Simulation summary

r²SCAN + spin-orbit coupling predicts that p-type conduction in montroydite (HgO) (Pnma) has a Seebeck coefficient α for a doping density of 1e+18/cm³ at 900 K of 805 uV/K, a Seebeck coefficient α for a doping density of 1e+19/cm³ at 900 K of 612 uV/K, a Seebeck coefficient α for a doping density of 1e+20/cm³ at 900 K of 415 uV/K and a Seebeck coefficient α for a doping density of 1e+21/cm³ at 900 K of 222 uV/K. r²SCAN + spin-orbit coupling gives electrons in NdOCl (P4/nmm) a Seebeck coefficient α for a doping density of 1e+18/cm³ at 900 K of -563 uV/K, a Seebeck coefficient α for a doping density of 1e+19/cm³ at 900 K of -367 uV/K, a Seebeck coefficient α for a doping density of 1e+20/cm³ at 900 K of -187 uV/K and a Seebeck coefficient α for a doping density of 1e+21/cm³ at 900 K of -113 uV/K.